Computed values

formula	space group	system	method	remark	ionization energy [eV]
Sn3V2S10	C2/m	ultrathin sheet, thickness of 2 layers	HSE06+D3(BJ)	doubtful: the cells may be in different spin or electronic states, so their differences needn't come from the stated change	6.67
Ca4N2ClI	R-3m	(11-20) face, 9.2 Å slab	r2SCAN	-	3.32
monoclinic HfO2	P21/c	(100) surface, 10.0 Å film	HSE06	-	8.26
AlFeLa2O6	I4/m	(100) face, 5.4 Å slab	PBEsol	not the ground state	4.35
Al3P2Sb	Imm2	(100) face, 12.1 Å slab	HSE06	-	5.86
Zn2CdS3	Cc	(010) face, 5.9 Å slab	PBEsol+D3(BJ)	-	5.89
InAg2ScO4	P-3m1	(10-10) face, 14.0 Å slab	HSE12s	-	6.20
YSbS3	P21/m	(010) face, 6.1 Å slab	r2SCAN	-	5.73
Pb6S5Te	P2/m	(110) face, 11.0 Å slab	r2SCAN	-	5.02
ScPS4	-	ultrathin sheet	PBEsol	-	6.46
Ba2Se3	I41md	(110) face, 10.7 Å slab	HSE06	-	5.25
SnSr2O4	Cmce	(110) face, 13.0 Å slab	r2SCAN+D3(BJ)	-	5.47
CuYO3	Pbcm	(010) face, 18.2 Å slab	HSE06	-	6.39
SiP2	-	germanium-for-phosphorus substitution (site 2 of 4) in a sheet, 1 out of 32	PBEsol+D3	-	5.39
Ga2PSb	P3m1	(11-20) face, 4.1 Å slab	r2SCAN	-	5.59
AlGaSrSe4	P4/nbm	(100) face, 3.8 Å slab	HSE06	-	6.35